[HSE06-D3(BJ)//r2SCAN+rVV10] α-cristobalite SiO₂(101) with 4.9 single Si-OH groups per nm², reaction O-Ni(acac)* + H2O → O-Ni(OH)* + Hacac (co-reactant's ligand exchange; following O-H* + Ni(acac)2 → O-Ni(acac)* + Hacac; the grafted Ni is bonded to one O and one OH of the surface), 1.63 nm² cell (remark: not checked against measurements): adsorption energy before reaction (negative if bound) = -0.79 eV, reaction energy from separated reactants to separated products = 1.60 eV, best-site reaction energy including product desorption, from separated reactants to separated products (best of the sites found) = 1.09 eV, reaction energy ΔE, separated reactants → adsorbed products (before desorption) = 0.67 eV, product desorption energy = 0.93 eV
[rev-vdW-DF2//r2SCAN+rVV10] clean (111) surface of germanium in its 2×2 adatom reconstruction, reaction SiH2Br2(g) → SiH2Br* + Br* (dissociative adsorption; SiH2Br goes to the Ge rest atom and Br to the Ge adatom) at an adatom and the nearest rest atom (bare Ge and bare Ge), 1.66 nm² cell (remark: not checked against measurements): adsorption energy before reaction (negative if bound) = -0.42 eV, reaction energy with the separated reactants as the zero of energy, to the product = -1.05 eV
[RPBE//r2SCAN+rVV10] hydrogen-passivated (2×1) reconstruction of the silicon (001) surface, outside the reaction site, reaction Si4H10(g) → Si2H5* + Si2H5* (dissociative adsorption) at neighbouring atoms of two dimers in one row (bare Si and bare Si), 2.36 nm² cell (remark: not checked against measurements): adsorption energy before reaction (negative if bound) = 0.28 eV, reaction energy with the separated reactants as the zero of energy, to the product = -1.58 eV